{"formula": "bare Rh(111) slab", "case": "C atom (bonded to H and 2 C, and to 3 Rh of the surface) of intact adsorbed MgCp2, surface coverage 1.01 nm⁻²", "xc": "PBEsol ΔSCF on r2SCAN+rVV10 geometries", "remark": "its lab check passed, but had no case like this; partly dissociated, with a bond stretched by over 18%; at best metastable, as a reacted form is lower", "core-level C 1s binding energy (from the Fermi level, calibrated to one measured line) [eV]": 284.57}